Computed values

| formula | space group | method | elastic shear modulus [GPa] | E-modulus [GPa] |
|---|---|---|---|---|
| LuHf4N5 | I4/m | DFT (r2SCAN) | 175 | 429 |
| NaTl3Te2 | C2/m | r2SCAN+rVV10 | 4 | 10 |